According to DFT-PBE, L12 Pt3Mn (space group Pm-3m) (spins alternating (001) planes) has a near-Fermi-level density of states (DOS, window half-width ≈ 0.4 eV) of 0.899 states/eV per atom, a largest single-site spin moment (m_max) of 3.795 μ_B and an energy referenced to the solution from a ferromagnetic initial guess of 32.13 meV per Mn atom. When Pt3Mn (Cu3Au type, Pm-3m) is measured, the ordered moment is 3.64 μB (for Mn, ordered state).
At the DFT (r2SCAN) level, Hf₆TaC₇ (space group R-3m) shows a near-Fermi-level density of states (DOS, window half-width ≈ 0.4 eV) of 0.165 states/eV per atom.
At the DFT-PBE level, W₆C₅ (space group C2/m) (+0.5% axial strain in the [100] direction) shows a near-Fermi-level density of states (DOS, window half-width ≈ 0.4 eV) of 0.351 states/eV per atom, an energy relative to the unstrained structure of 0.438 meV per atom and a uniaxial stress (tension positive) of 2.354 GPa.
According to DFT-PBE, ordered MoS₁.₅Te₀.₅ (space group Ima2) has a near-Fermi-level density of states (DOS, window half-width ≈ 0.4 eV) of 0.459 states/eV per atom.
At the DFT-PBEsol level, PdCu₂O₄ (space group I4₁/a) (constrained to the NiCu₂O₄ lattice) shows a near-Fermi-level density of states (DOS, window half-width ≈ 0.4 eV) of 0.408 states/eV per atom.
At the DFT-PBE level, CsW2N6 (space group Fd-3m) (at 10 GPa) shows a near-Fermi-level density of states (DOS, window half-width ≈ 0.4 eV) of 0.925 states/eV per atom.
At the vdW-DF-C09 level, hexagonal Mg2Ni (space group P6222) shows a near-Fermi-level density of states (DOS, window half-width ≈ 0.4 eV) of 0.511 states/eV per atom.
At the LAK level, VTiCN (space group Cm) shows a near-Fermi-level density of states (DOS, window half-width ≈ 0.4 eV) of 0.417 states/eV per atom.
At the DFT-PBEsol level, Ir₄Ni₄Ge₃Si₅ (space group Pm) shows a near-Fermi-level density of states (DOS, window half-width ≈ 0.4 eV) of 0.335 states/eV per atom.
At the DFT (LDA) level, PtNi₃Ge₂Si₂ (space group Pm) (-0.5% axial strain in the [010] direction) shows a near-Fermi-level density of states (DOS, window half-width ≈ 0.4 eV) of 0.302 states/eV per atom.
According to DFT (LDA), VNbO₄ (space group Pmma) has a near-Fermi-level density of states (DOS, window half-width ≈ 0.4 eV) of 0.447 states/eV per atom, a spin polarisation of the electronic states near the Fermi level of 42.20 % and a largest single-site spin moment (m_max) of 1.409 μ_B.
At the DFT (LDA) level, Au₂CuSn₃ (space group C2/m) (+0.5% equibiaxial strain in (001)) shows a near-Fermi-level density of states (DOS, window half-width ≈ 0.4 eV) of 0.388 states/eV per atom.
At the DFT-PBEsol level, InWO3 (space group Pm-3m) (started as Pm-3m) (remark: doubtful) shows a near-Fermi-level density of states (DOS, window half-width ≈ 0.4 eV) of 0.253 states/eV per atom.
At the DFT-PBEsol level, NiAg₉Al₂ (space group P-3m1) (under 2.5 GPa pressure) shows a near-Fermi-level density of states (DOS, window half-width ≈ 0.4 eV) of 0.399 states/eV per atom.
At the PBE+rVV10L level, ordered W₀.₅Mo₀.₅ (space group I4₁/amd) shows a near-Fermi-level density of states (DOS, window half-width ≈ 0.4 eV) of 0.570 states/eV per atom.
At the DFT-PBEsol level, CuFe₅Se₆ (space group P-3m1) ([11-20] axis strained by -3%, remaining dimensions unchanged) shows a near-Fermi-level density of states (DOS, window half-width ≈ 0.4 eV) of 0.937 states/eV per atom, a spin polarisation of the electronic states near the Fermi level of -16.87 %, a largest single-site spin moment (m_max) of 1.903 μ_B, an energy relative to the unstrained structure of 7.791 meV per atom and a uniaxial stress (tension positive) of -5.699 GPa.
According to DFT-PBEsol, one-dimensional long-period superstructure PdCu₃ (space group P4/mmm) (+3.6% shear, axes [001] and [100]) has a near-Fermi-level density of states (DOS, window half-width ≈ 0.4 eV) of 0.303 states/eV per atom, an energy relative to the unstrained structure of 4.760 meV per atom and a stress in shear of 3.447 GPa.
At the DFT (r2SCAN) level, W3Mo2Si10 (space group Fmmm) shows a near-Fermi-level density of states (DOS, window half-width ≈ 0.4 eV) of 0.095 states/eV per atom.
At the r2SCAN+D3(BJ)+SOC level, La₃Ir₈Ag (space group R3m) shows a near-Fermi-level density of states (DOS, window half-width ≈ 0.4 eV) of 0.733 states/eV per atom.
At the WC level, Cu2CoSnSe4 (space group Fmm2) (+1.5% shear strain between [100] and [010]) shows a near-Fermi-level density of states (DOS, window half-width ≈ 0.4 eV) of 0.501 states/eV per atom and a largest single-site spin moment (m_max) of 1.746 μ_B.
At the DFT (LDA) level, Ag₇CuNi₄Sn₄ (space group Pm) (+2% biaxial (010) strain at constant perpendicular cell length) shows a near-Fermi-level density of states (DOS, window half-width ≈ 0.4 eV) of 0.474 states/eV per atom.
According to DFT (r2SCAN), TiPt3Al8 (space group C222) has a near-Fermi-level density of states (DOS, window half-width ≈ 0.4 eV) of 0.436 states/eV per atom.
According to DFT-PBEsol, W₂CrO₉ (space group Cmmm) (constrained to the W₂MoO₉ lattice) (remark: doubtful) has a near-Fermi-level density of states (DOS, window half-width ≈ 0.4 eV) of 0.259 states/eV per atom.
According to DFT (LDA), TiFeTe4 (space group P2/m) has a near-Fermi-level density of states (DOS, window half-width ≈ 0.4 eV) of 0.843 states/eV per atom and a largest single-site spin moment (m_max) of 1.543 μ_B.